DFT results

formula & theory & remark & result \\
\hline
a-Si–P–Y–O (23.4 at.% Si, 5.9 at.% P, 3.6 at.% Y and 67.1 at.% O) & r2SCAN+rVV10 & a learned potential made the glass & vibrational specific heat (harmonic, T = 100 K) 0.256 J g⁻¹ K⁻¹; vibrational specific heat (harmonic, T = 150 K) 0.392 J g⁻¹ K⁻¹; vibrational specific heat (harmonic, T = 200 K) 0.505 J g⁻¹ K⁻¹; vibrational specific heat (harmonic, T = 250 K) 0.599 J g⁻¹ K⁻¹; vibrational specific heat (harmonic, T = 300 K) 0.677 J g⁻¹ K⁻¹; vibrational specific heat (harmonic, T = 400 K) 0.797 J g⁻¹ K⁻¹ \\
a-Sr–B–Al–Si–O–N (14.2 at.% Sr, 12.8 at.% B, 10.5 at.% Al, 8.2 at.% Si, 31.5 at.% O and 22.8 at.% N) & r2SCAN+rVV10 & a learned potential made the glass & vibrational specific heat (harmonic, T = 500 K) 0.741 J g⁻¹ K⁻¹; vibrational specific heat (harmonic, T = 600 K) 0.783 J g⁻¹ K⁻¹ \\
NiWB amorphous alloy (atomic ratio Ni:W:B = 63:20:17) & DFT (r2SCAN) & a learned potential made the glass & vibrational specific heat (harmonic, T = 100 K) 0.163 J g⁻¹ K⁻¹; vibrational specific heat (harmonic, T = 150 K) 0.220 J g⁻¹ K⁻¹; vibrational specific heat (harmonic, T = 200 K) 0.254 J g⁻¹ K⁻¹; vibrational specific heat (harmonic, T = 250 K) 0.275 J g⁻¹ K⁻¹; vibrational specific heat (harmonic, T = 300 K) 0.289 J g⁻¹ K⁻¹; vibrational specific heat (harmonic, T = 400 K) 0.305 J g⁻¹ K⁻¹ \\
a-GeSe$_{9}$ & r2SCAN+rVV10 & a learned potential made the glass & vibrational specific heat (harmonic, T = 500 K) 0.312 J g⁻¹ K⁻¹; vibrational specific heat (harmonic, T = 600 K) 0.314 J g⁻¹ K⁻¹ \\
a-Ti–Bi–O (29.1 at.% Ti, 5.1 at.% Bi and 65.8 at.% O) & r2SCAN+rVV10 & a learned potential made the glass & vibrational specific heat (harmonic, T = 500 K) 0.632 J g⁻¹ K⁻¹; vibrational specific heat (harmonic, T = 600 K) 0.655 J g⁻¹ K⁻¹ \\
a-Si–B–O–N (22 at.% Si, 15.9 at.% B, 51 at.% O and 11.2 at.% N) & r2SCAN+rVV10 & a learned potential made the glass & vibrational specific heat (harmonic, T = 100 K) 0.266 J g⁻¹ K⁻¹; vibrational specific heat (harmonic, T = 150 K) 0.419 J g⁻¹ K⁻¹; vibrational specific heat (harmonic, T = 200 K) 0.555 J g⁻¹ K⁻¹; vibrational specific heat (harmonic, T = 250 K) 0.674 J g⁻¹ K⁻¹; vibrational specific heat (harmonic, T = 300 K) 0.777 J g⁻¹ K⁻¹; vibrational specific heat (harmonic, T = 400 K) 0.939 J g⁻¹ K⁻¹ \\
a-Nb–Si–Ge–O (12.2 at.% Nb, 11.6 at.% Si, 7.5 at.% Ge and 68.7 at.% O) & r2SCAN+rVV10 & a learned potential made the glass; the cells have voids & vibrational specific heat (harmonic, T = 500 K) 0.674 J g⁻¹ K⁻¹; vibrational specific heat (harmonic, T = 600 K) 0.707 J g⁻¹ K⁻¹ \\
a-Si–Li–B–O (29.1 at.% Si, 4.3 at.% Li, 2.5 at.% B and 64.1 at.% O) & r2SCAN+rVV10 & a learned potential made the glass & vibrational specific heat (harmonic, T = 100 K) 0.280 J g⁻¹ K⁻¹; vibrational specific heat (harmonic, T = 150 K) 0.438 J g⁻¹ K⁻¹; vibrational specific heat (harmonic, T = 200 K) 0.572 J g⁻¹ K⁻¹; vibrational specific heat (harmonic, T = 250 K) 0.684 J g⁻¹ K⁻¹; vibrational specific heat (harmonic, T = 300 K) 0.779 J g⁻¹ K⁻¹; vibrational specific heat (harmonic, T = 400 K) 0.924 J g⁻¹ K⁻¹ \\